Computed values

tetragonal Sc-Pt-Ni-Zn compound ScPtNiZn [I-4m2, No. 119] by HSE06 → E_form -0.8 eV per atom
monoclinic Hg2Te2SeS3 [Cm, No. 8] by LDA (remark: doubtful: it includes the strain energy of another functional's geometry) → E_form -0.1 eV per atom
tetragonal Ti-In compound TiIn3 [I4/mmm, No. 139] by SCAN (remark: doubtful: it includes the strain energy of another functional's geometry) → E_form -0.2 eV per atom
monoclinic Ga2Ag2SSe3 [C2, No. 5] by HSE06 → E_form -0.6 eV per atom
tetragonal Hf-Ta-Ni compound Hf2TaNi [P4/mmm, No. 123] by HSE06 → E_form -0.1 eV per atom
monoclinic barium strontium calcium oxide (BaSr3Ca2O6) [C2/m, No. 12] by PBEsol → E_form -2.8 eV per atom
Cd3HgSeTe3 [R3m] by optB86b-vdW (remark: doubtful: it includes the strain energy of another functional's geometry) → E_form -0.3 eV per atom
VMoN2 [Amm2] by PBEsol → E_form -1.0 eV per atom
tetragonal Co-Ni-Zn compound CoNi2Zn3 [P4/mmm, No. 123] by PET-OMat-S (machine-learned potential) → E_form -0.2 eV per atom
rhombohedral Sc3InSeTe5 [R3m, No. 160] by r2SCAN+D3(BJ) → E_form -1.2 eV per atom
OsCu5 [Cmmm] by HSE06 → E_form 0.3 eV per atom
tetragonal Ta-W-Ru-Co compound TaWRu3Co3 [P4mm, No. 99] by rSCAN → E_form 0.0 eV per atom
tetragonal Mg-Zr-Zn compound Mg2Zr2Zn [I4/mmm, No. 139] by HSE06 → E_form -0.1 eV per atom
monoclinic Al4O4I3Br [Cm, No. 8] by SevenNet-0+D3(BJ) (machine-learned potential) → E_form -2.1 eV per atom
rhombohedral Au8OF6 [R-3, No. 148] by HSE06 → E_form -0.3 eV per atom
ZrSn2S5Se [P3m1] by RPA@r2SCAN (remark: doubtful: it includes the strain energy of another functional's geometry) → E_form -0.9 eV per atom
tetragonal lithium mercury indium telluride (Li3Hg2In3Te8) [P-4, No. 81] by AM05 (remark: doubtful: it includes the strain energy of another functional's geometry) → E_form -0.5 eV per atom
KTl2InBr4 [P2/m] by r2SCAN → E_form -1.3 eV per atom
orthorhombic yttrium ruthenium silicide (Y2RuSi) [Amm2, No. 38] by HSE06 → E_form -0.7 eV per atom
trigonal sodium iridium sulfide (NaIrS2) [P-3m1, No. 164] by r2SCAN+D3(BJ)-ATM → E_form -0.9 eV per atom
rhombohedral In4ZnP4Se [R3m, No. 160] by r2SCAN+SOC (remark: doubtful: it includes the strain energy of another functional's geometry) → E_form -0.5 eV per atom
rhombohedral Ca-Pd-Li-Zn compound CaPdLiZn [R3m, No. 160] by WC → E_form -0.4 eV per atom
orthorhombic La-Y-Ga compound LaYGa2 [Amm2, No. 38] by SevenNet-l3i5 (machine-learned potential) → E_form -0.6 eV per atom
tetragonal In2SbAs [I-42d, No. 122] by PBEsol → E_form -0.1 eV per atom
ZrGeO4 [C2/m] by PBEsol → E_form -2.5 eV per atom
triclinic lutetium gold oxide (Lu3AuO6) [P-1, No. 2] by r2SCAN+rVV10 → E_form -3.0 eV per atom
hexagonal La-Pd-Ga compound LaPd2Ga [P63/mmc, No. 194] by r2SCAN+D3(BJ)-ATM → E_form -0.9 eV per atom
trigonal TiW2Si2C5 [P3m1, No. 156] by r2SCAN → E_form 0.1 eV per atom
tetragonal Sc-Cu-Ag compound ScCuAg2 [P4mm, No. 99] by LDA → E_form -0.2 eV per atom
CsK3Au2Sb2 [Pm] by r2SCAN → E_form -0.6 eV per atom
cubic radium zirconium tin oxide (Ra2ZrSnO6) [Fm-3m, No. 225] by r2SCAN → E_form -3.0 eV per atom
triclinic Sn2CdZnP3As [P1, No. 1] by PBEsol → E_form -0.1 eV per atom